Calculated properties

We ran r2SCAN meta-GGA on GdCuAl4Ge2 in R-3m and found that its volume is 19 Å³/atom.